Calculated properties

At the HSE06 level, Os on Si's site in alpha-quartz SiO2 in P3221 (in its lowest form at each charge) (remark: the spin is unsure; the supercell may bias an open shell's anisotropy; not checked against measurements) shows a (0/-1) charge transition level above the VBM at -1.5% hydrostatic volume change of 4.629 eV, a (0/-1) charge transition level above the VBM at +1.5% hydrostatic volume change of 4.593 eV, a (0/-1) charge transition level above the VBM at -2% biaxial strain in the (001) plane of 4.603 eV, a (0/-1) charge transition level above the VBM at +2% biaxial strain in the (001) plane of 4.647 eV, a Fermi level above EV at which the stable charge state changes between 0 and -1, for the lowest-energy defect orientation at -1% strain under uniaxial stress along [100] of 4.601 eV and a Fermi level above EV at which the stable charge state changes between 0 and -1, for the lowest-energy defect orientation at +1% strain under uniaxial stress along [100] of 4.545 eV.
At the HSE06 level, a substitutional B impurity neighboring an interstitial C atom in silicon (lowest-energy configuration for each charge state) shows a (+1/0) charge transition level above the VBM at -1.5% hydrostatic volume change of 0.145 eV, a (+1/0) charge transition level above the VBM at +1.5% hydrostatic volume change of 0.113 eV, a Fermi level above EV at which the stable charge state changes between +1 and 0, for the lowest-energy defect orientation at -1% strain under uniaxial stress along [110] of 0.024 eV and a Fermi level above EV at which the stable charge state changes between +1 and 0, for the lowest-energy defect orientation at +1% strain under uniaxial stress along [110] of 0.106 eV.